DFT results

Compound  System  Functional  Remark  Zr 3d5/2 binding energy (referenced to the vacuum level of the adsorbate-free surface, calibrated to one measured line) [eV]
hydroxylated (-111) surface of monoclinic ZrO₂ with 4.5 bridging OH groups per nm²  surface Zr atom (bonded to 6 O, and to Cl of the adsorbate; 1.6 Å below the adsorbate-free surface's top heavy atom) beside the adsorbed product of the step O-H* + O-HfCl3* → (O)2HfCl2* + HCl (earlier: HfCl4 binds at O-H and loses Cl as HCl), 0.75 nm⁻² coverage  r2SCAN ΔSCF on r2SCAN+rVV10 geometries  its lab check passed, but had no case like this; its calibration, in a metal, may not carry over; the product may have lower forms; less sure for a transition metal in a compound  185.83